Q: What does AFQMC on cohesion (against r2SCAN+rVV10) give for NiAs-type BaO (P63/mmc)?
A: The correction by AFQMC to the cohesive energy is -0.28 eV per atom.

Task: estimate the r2SCAN+rVV10 result for an orthorhombic Dy₃GaS₆(2 2 1) slab (Cmc2₁).
Answer: surface energy 0.8 J/m²

Task: estimate the the RPA on formation and cohesion (on r2SCAN's orbitals) result for rhombohedral Li₆PdZn₂ (R-3m).
Answer: cohesive energy by the RPA 1.79 eV per atom and formation energy by the RPA -0.19 eV per atom

Q: What does r2SCAN+rVV10 give for a tetragonal CoGa₂(2 1 1) slab (P4/mmm) (non-spin-polarized)?
A: The surface energy is 1.7 J/m².